According to transition-state theory on rev-vdW-DF2//r2SCAN+rVV10 (no better than guessing on published processes), the initial uptake of (cyclopentadienyl)trimethoxohafnium with no inhibitor on bare Cu(111) versus methylated amorphous SiO2 (a model of SiOCH), with 2.8 Si-CH3 and 1.4 OH per nm² (precursor at 10 Pa) (remark: this method missed its lab check on sticking probabilities; first steps on ideal surfaces, not a film's selectivity; one patch of a glass that a learned potential made; the limits are for a further step that takes 1 s or no time; the slab may have a lower form; this approach missed its lab check on selectivity) has a lower estimate of log10 of the relative uptake rate, Cu(111) vs. SiOCH, at T = 350 °C of -5.3.

According to optB88-vdW//r2SCAN+rVV10, the reaction O-H* + RuCp2 → O-Ru(C5H5)* + CpH (RuCp2 = bis(cyclopentadienyl)ruthenium) on 2×1 reconstruction of Si(100) with one OH and one H coadsorbed on each dimer and OH at the same end of every dimer in a row (simulation cell cross-section 1.18 nm²) (remark: r2SCAN+rVV10 missed its lab check on barriers) has an activation barrier from the adsorbed state of 2.05 eV and an apparent activation energy relative to the separated reactants of 1.11 eV.

At the rev-vdW-DF2//r2SCAN+rVV10 level, the reaction [C4H9S]* + MoO2Br2 → Br* + [C4H9S]MoO2Br* at a full inhibitor layer of butanethiol (bound by BuSH → C4H9S* + ½ H2; 5.9 per nm²) on clean (110) surface of molybdenum (simulation cell cross-section 1.54 nm²) (remark: not checked against measurements; other bonds change too) shows a reaction energy from the separated reactants to the adsorbed products of -1.96 eV and a ΔE$_{r}$ for non-interacting reactants going to non-interacting products of 2.31 eV.

At the rev-vdW-DF2//r2SCAN+rVV10 level, the reaction Mo(CO)6 → Mo(CO)5* + CO on NH$_{2}$-terminated α-cristobalite SiO$_{2}$(101) (4.9 NH$_{2}$/nm²) (simulation cell cross-section 1.63 nm²) (remark: not checked against measurements; the slab has a lower form; the surface is metastable, as it has a lower form) shows a reaction energy from the separated reactants to the adsorbed products of 0.08 eV, a ΔE$_{r}$ for non-interacting reactants going to non-interacting products of 0.12 eV and a product desorption energy of 0.04 eV.

According to transition-state theory on optB88-vdW//r2SCAN+rVV10, the reaction Ru(acac)2(CO)2 → C12H13O6Ru* + H* (by C-H scission, with the H going to the surface's N; Ru(acac)2(CO)2 = bis(acetylacetonato)dicarbonylruthenium) at a full inhibitor layer of butanethiol (bound by BuSH → C4H9S* + ½ H2; 5.6 per nm²) on clean TiN(100) (1.78 nm² slab cell, gas phase at 10 Pa) (remark: not checked against measurements; from a constrained structure, not a true saddle; the final products' energy is unknown; the inhibitors move aside, over an unknown barrier; the reference layer relaxed to a lower form; with estimated vibrations) has a log10(r$_{net}$ / s⁻¹) per site at 150 °C, competing reactions neglected of -60.7, a log10(r$_{net}$ / s⁻¹) per site at 250 °C, competing reactions neglected of -50.1 and a log10(r$_{net}$ / s⁻¹) per site at 350 °C, competing reactions neglected of -42.9.

According to rev-vdW-DF2//r2SCAN+rVV10, the reaction [C8H20NSi]* + HfCp(NMe2)3 → NMe2* + [C8H20NSi]Hf(C5H5)(NMe2)2* (HfCp(NMe2)3 = (cyclopentadienyl)tris(dimethylamido)hafnium) at a full inhibitor layer of butyl(dimethylamino)dimethylsilane (bound by SiMe2(nBu)(NMe2) → SiC8H20N* + ½ H2; 1.9 per nm²) on bare Ru(0001) (1.57 nm² cell) (remark: not checked against measurements; from a constrained structure, not a true saddle) has an apparent activation energy relative to the separated reactants of 2.37 eV and an activation barrier from the adsorbed state of 3.05 eV.

According to transition-state theory on optB88-vdW//r2SCAN+rVV10, (1,3-cyclohexadiene)(p-cymene)ruthenium adsorbed on hydroxylated m-ZrO$_{2}$($\bar{1}$11) with 4.5 bridging OH/nm² (1.33 nm² slab cell, gas phase at 10 Pa) (remark: not checked against measurements) has a log10 of the equilibrium fractional coverage by the intact molecule at 250 °C, ignoring reactions of -3.3.

At the r2SCAN+rVV10 level, the reaction Ru(chd)(CO)2* + H2 → Ru(chd)(CO)(H2)* + CO on a-Al$_{2}$O$_{3}$ (7.2 OH nm⁻²) bearing Ru(chd)(CO)$_{2}$* from Ru(chd)(CO)$_{3}$ → Ru(chd)(CO)$_{2}$* + CO (simulation cell cross-section 1.11 nm²) (remark: not checked against measurements; one patch of a glass that a learned potential made; the slab has a lower form) shows a reaction energy from the separated reactants to the adsorbed products of 1.17 eV, a ΔE$_{r}$ for non-interacting reactants going to non-interacting products of 1.42 eV and a product desorption energy of 0.25 eV.

According to transition-state theory on HSE06-D3(BJ)//r2SCAN+rVV10, the reaction [C6H6N]* + Hf(OiPr)4 → OiPr* + [C6H6N]Hf(OiPr)3 (Hf(OiPr)4 = tetraisopropoxohafnium) at a full inhibitor layer of aniline (bound by aniline + OH* → C6H6N* + H2O; 4.2 per nm²), less one molecule per cell, on a-HfO$_{2}$ with an OH site density of 6.7 sites/nm² (1.19 nm² slab cell, gas phase at 10 Pa) (remark: not checked against measurements; crowded by its periodic images; from a constrained structure, not a true saddle; in the adsorbed product the ligand only bridges to the surface; one patch of a glass that a learned potential made; the separated products may be too high; with estimated vibrations) has a log10(r$_{net}$ / s⁻¹) per site at 150 °C, competing reactions neglected of -2.8, a log10(r$_{net}$ / s⁻¹) per site at 250 °C, competing reactions neglected of -3.6 and a log10(r$_{net}$ / s⁻¹) per site at 350 °C, competing reactions neglected of -4.1.

According to transition-state theory on HSE06-D3(BJ)//r2SCAN+rVV10, the reaction O-H* + Ru(PhEt)(Et-chd) → O-Ru(Et-chd)(PhEt·H)* (Ru(PhEt)(Et-chd) = (1-ethyl-1,4-cyclohexadiene)(ethylbenzene)ruthenium) on model native oxide of Mo: a-MoO$_{3}$, 4.1 OH nm⁻² (1.46 nm² slab cell, gas phase at 10 Pa) (remark: r2SCAN+rVV10 missed its lab check on sticking probabilities; a higher saddle may lie on the way; a lower path may exist; one patch of a glass that a learned potential made; the product can fall back, so it assumes a further step that takes 1 s; with estimated vibrations) has a log10(r$_{net}$ / s⁻¹) per site at 150 °C, competing reactions neglected of -9.9, a log10(r$_{net}$ / s⁻¹) per site at 250 °C, competing reactions neglected of -8.1, a log10(r$_{net}$ / s⁻¹) per site at 350 °C, competing reactions neglected of -6.9 and a log10(r$_{net}$ / s⁻¹) per site at 450 °C, competing reactions neglected of -7.0.

At the transition-state theory on HSE06-D3(BJ)//r2SCAN+rVV10 level, the reaction MoOF3* + H2 → MoHF3(OH)* on wurtzite CoO(0001) with 5.7 bridging OH per nm² (a model of cobalt's native oxide), carrying the product of MoOF4 → MoOF3* + F* (1.40 nm² cell, gas at 10 Pa) (remark: not checked against measurements; its electronic state is in doubt; the precursor's own reaction is doubtful; with estimated vibrations) shows a base-10 logarithm of the unimolecular rate constant from the adsorbed state in s⁻¹ at 250 °C of -8.0.

According to transition-state theory on r2SCAN+rVV10, the reaction C5H7N2* + H2 → IMe + H* at a full inhibitor layer of 1,3-dimethylimidazol-2-ylidene (bound by IMe → C5H7N2* + ½ H2; 3.4 per nm²) on clean (110) surface of tungsten (1.48 nm² slab cell, gas phase at 10 Pa) (remark: this method missed its lab check on layers' densities and losses; the loss may only thin the layer; the saddle may be that of another motion) has a log10(r$_{net}$ / s⁻¹) per site at 150 °C, competing reactions neglected of -13.1, a log10(r$_{net}$ / s⁻¹) per site at 250 °C, competing reactions neglected of -7.6, a log10(r$_{net}$ / s⁻¹) per site at 350 °C, competing reactions neglected of -4.9 and a log10(r$_{net}$ / s⁻¹) per site at 450 °C, competing reactions neglected of -3.1.

According to transition-state theory on r2SCAN+rVV10, the reaction O-H* + Hf(NEtMe)4 → O-Hf(NEtMe)3* + HNEtMe (Hf(NEtMe)4 = tetrakis(ethylmethylamido)hafnium) on hydroxylated w-ZnO(0001) with 5.6 bridging OH nm⁻² (1.08 nm² slab cell, gas phase at 10 Pa) (remark: this method missed its lab check on sticking probabilities; crowded by its periodic images; other bonds change too; the polar slab has an unscreened field; with estimated vibrations) has a log10 of the reverse rate constant in s⁻¹ at 250 °C of 6.1 and a log10 of the reaction probability per surface collision at 250 °C of 0.0.

According to rev-vdW-DF2//r2SCAN+rVV10, the reaction [C2H5S2]* + Ru(tmm)(CO)3 → [C2H5S2]Ru(tmm)(CO)2* + CO (Ru(tmm)(CO)3 = tricarbonyl(trimethylenemethane)ruthenium) at a full inhibitor layer of 1,2-ethanedithiol (bound by ethanedithiol + NH2* → C2H5S2* + NH3; 3.4 per nm²) on a-Si$_{3}$N$_{4}$ with 4.3 NH$_{2}$/nm² and 4.3 NH/nm² (simulation cell cross-section 1.16 nm²) (remark: not checked against measurements; an unconfirmed saddle; its edge-sharing tetrahedra may be unusually reactive; one patch of a glass that a learned potential made; the reference layer relaxed to a lower form; the slab has a lower form) has an apparent activation energy relative to the separated reactants of 1.17 eV.

According to transition-state theory on rev-vdW-DF2//r2SCAN+rVV10, the reaction Ru(acac)(CO)2* + H2 → RuH(CO)2* + Hacac on amorphous Ta2O5 with 4.7 OH per nm², carrying the product of O-H* + Ru(acac)2(CO)2 → O-Ru(acac)(CO)2* + Hacac (1.27 nm² cell, gas at 10 Pa) (remark: not checked against measurements; a lower path may exist; one patch of a glass that a learned potential made; the precursor's own reaction is doubtful; the reference surface relaxed to a lower form; the slab has a lower form) has an activation energy of the reaction from the adsorbed state, from the local Arrhenius slope at 250 °C of 1.68 eV, a base-10 logarithm of the unimolecular rate constant from the adsorbed state in s⁻¹ at 250 °C of -5.6, a log10 of the reverse rate constant in s⁻¹ at 250 °C of 1.6 and a log10 of the reaction probability per surface collision at 250 °C of -18.1.

At the r2SCAN+rVV10 level, the reaction [C8H20NSi]* + Ru(EtCp)2 → EtCp* + [C8H20NSi]Ru(EtCp)* (Ru(EtCp)2 = bis(ethylcyclopentadienyl)ruthenium) at a full inhibitor layer of butyl(dimethylamino)dimethylsilane (bound by SiMe2(nBu)(NMe2) → SiC8H20N* + ½ H2; 1.3 per nm²) on clean (111) surface of copper (simulation cell cross-section 1.48 nm²) (remark: an unconfirmed saddle) shows a Bader charge on the reacting Cu atom in the transition state of 0.02 e, a Bader charge on the reacting N atom in the transition state of -1.47 e and a Bader charge on the reacting Ru atom in the transition state of 0.67 e.

At the transition-state theory on optB88-vdW//r2SCAN+rVV10 (no better than guessing on published processes) level, the initial uptake of bis(ethylcyclopentadienyl)ruthenium with no inhibitor on bare TiC(100) versus methylated amorphous SiO2 (a model of SiOCH), with 2.8 Si-CH3 and 1.4 OH per nm² (10 Pa precursor partial pressure) (remark: r2SCAN+rVV10 missed its lab check on sticking probabilities; first steps on ideal surfaces, not a film's selectivity; one patch of a glass that a learned potential made; the limits are for a further step that takes 1 s or no time; the slab may have a lower form; this approach missed its lab check on selectivity; uptake on SiOCH may be too high) shows a lower limit of log10 of the uptake rate on TiC(100) over that on SiOCH at 150 °C of 1.7, a lower limit of log10 of the uptake rate on TiC(100) over that on SiOCH at 250 °C of 3.5, a lower limit of log10 of the uptake rate on TiC(100) over that on SiOCH at 350 °C of 2.1, an upper-bound log10 uptake-rate ratio TiC(100)/SiOCH at 150 °C of 13.6, an upper-bound log10 uptake-rate ratio TiC(100)/SiOCH at 250 °C of 10.1 and an upper-bound log10 uptake-rate ratio TiC(100)/SiOCH at 350 °C of 7.6.

According to transition-state theory on HSE06-D3(BJ)//r2SCAN+rVV10, tetrakis(dimethylamido)hafnium adsorbed on Si0.5Ge0.5(100), with OH on each dimer's Si and H on its Ge, on alternate sides of the row (1.22 nm² cell) (remark: not checked against measurements; one random arrangement of the alloy) has a log10(k$_{des}$/s⁻¹) for molecular desorption at 150 °C of 11.5.